DFT results

Calculations on an O atom (bonded to 1 In, 1 Ga and 1 Zn at 1.84 to 2.08 Å) in amorphous InGaZnO4 (defect-free, quenched sample 8) with HSE06 on r2SCAN geometries (remark: such values missed their lab check; a learned potential made the glass) yield a ¹⁷O quadrupole coupling C_Q (eQV_zz/h) of 5.51 MHz.